Computed values

Crystal & Space group & Method & Mean bond length between the Cd site and its 7 nearest neighbours [Å] \\
\hline
YLuCd2P2O2 & P2/m & r²SCAN & 2.790 \\